Calculated properties

crystal & symmetry & case & method & remark & result \\
\hline
monoclinic Y$_4$Al$_2$O$_9$ & - & Mg$_{\mathrm{Y}}$ defect, 4e site at (0.41, 0.63, 0.06), most favorable growth conditions for the defect & r2SCAN with HSE06 band edges & further charges may be stable & defect formation energy at the valence band maximum (q = +1) 1.83 eV; defect formation energy at the valence band maximum (q = 0) 2.17 eV; defect formation energy at the valence band maximum (q = -1) 3.74 eV \\
monoclinic Be$_2$Ge$_2$AsP$_3$ & C2 & O$_{\mathrm{P}}$ defect, 2b site (0, 0.78, 0.5), under growth conditions most favorable to the defect & r2SCAN with HSE06 band edges & - & defect formation energy at the valence band maximum (q = +1) 3.42 eV; defect formation energy at the valence band maximum (q = 0) 3.66 eV; defect formation energy at the valence band maximum (q = -1) 4.53 eV; defect formation energy at the valence band maximum (q = -2) 6.19 eV; defect formation energy at the valence band maximum (q = -3) 8.00 eV \\